DFT results

SrMgPdZn [R3m] by MACE-MPA-0 (machine-learned potential) => bulk modulus B0 32 GPa
Pt2S3Se3Ti [Cm, #8] by rVV10 => bulk modulus B0 44 GPa
K2LiSb [F-43m, #216] by MACE-MPA-0+D3(BJ) (machine-learned potential) (remark: doubtful: the cell is unstable against strain in DFT) => bulk modulus B0 25 GPa
In4PdZn [P4/mmm, #123] by PET-OMat-S (machine-learned potential) => bulk modulus B0 46 GPa
Hf4Cr [I4/m] by PET-OMat-S (machine-learned potential) => bulk modulus B0 99 GPa
Mo2PtNi [I4/mmm] by GGA-PBEsol => bulk modulus B0 281 GPa
AlIrMgRh [F-43m, #216] by GGA-PBEsol => bulk modulus B0 188 GPa
TlNaCu2Se2 [P-3m1] by PET-OMat-S (machine-learned potential) => bulk modulus B0 41 GPa
Ag2HgSiTe4 [I-42m, #121] by DFT-LDA => bulk modulus B0 53 GPa
SnHf2SiO8 [Cmmm] by GGA-PBEsol => bulk modulus B0 226 GPa
CsF3K2 [P-3m1, #164] by N12 => bulk modulus B0 28 GPa
Ba4PoTe3 [Pm-3m, #221] by optPBE-vdW => bulk modulus B0 29 GPa
AuCl2IK3Rb [Pm, #6] by GGA-PBEsol => bulk modulus B0 15 GPa
C6Cs2N6OsZn [Fm-3m, #225] by MACE-MPA-0 (machine-learned potential) => bulk modulus B0 60 GPa
AlMoSi [Fdd2, #43] by GGA-PBEsol => bulk modulus B0 189 GPa
Cs3PS3 [R3m, #160] by GGA-PBEsol => bulk modulus B0 15 GPa
Y2La2ON3 [Pm] by GGA-PBEsol => bulk modulus B0 150 GPa
CMn3Pt [P-4m2, #115] by SevenNet-0 (machine-learned potential) (remark: doubtful) => bulk modulus B0 79 GPa
SrSc3Zn2 [P4/mmm] by PET-OMAD-S (machine-learned potential) => bulk modulus B0 45 GPa
ScZn2 [P6/mmm, #191] by GGA-PBEsol => bulk modulus B0 87 GPa
GaAsSiSe [P3m1] by SevenNet-l3i5+D3(BJ) (machine-learned potential) => bulk modulus B0 39 GPa
CaGeIr2Si [I4mm, #107] by SevenNet-l3i5 (machine-learned potential) => bulk modulus B0 124 GPa
BaCaN12 [Pm, #6] by PET-OMat-S (machine-learned potential) => bulk modulus B0 34 GPa
Ca2ZrSnN4 [P2/m] by vdW-DF-cx => bulk modulus B0 161 GPa